DFT-HSE06 gives GeBi2S2Te2 [R3m] a computed direct gap Eg,dir of 1.219 eV.